| Compound | System | Theory | Remark | Overall barrier (without zero-point energy) [eV] |
|---|---|---|---|---|
| inward hopping of B at the Rh (111) facet | 1.8 B atoms/nm², from its most stable site up to 2.15 Å deep to that 2.15 to 4.3 Å deep | BEEF-vdW on rescaled rev-vdW-DF2 geometries | not checked against measurements | 2.74 |